Simulation summary

harmonic transition-state theory on optB88-vdW//rev-vdW-DF2 gives the reaction cyclo[C(C)CHCHC(CC)CHCH]* → cyclo[C(C)CCHC(CC)CHCH]* + H* on Ru(0001) (remark: the same calculation in rev-vdW-DF2 missed its lab check on barriers) a 200 °C forward rate constant, log10(k/s⁻¹) of 3.7, a 300 °C forward rate constant, log10(k/s⁻¹) of 5.4, a 400 °C forward rate constant, log10(k/s⁻¹) of 6.7 and a log10(k_rev/s⁻¹) at 300 °C, per site at unit coverages of 8.1. r2SCAN-D4//ωB97X-D3(BJ) predicts that the gas-phase dissociation MeNHNH2 → NHMe + NH2 (parent molecule: methylhydrazine) (remark: not checked against measurements) has a bond dissociation energy at 0 K of 2.36 eV.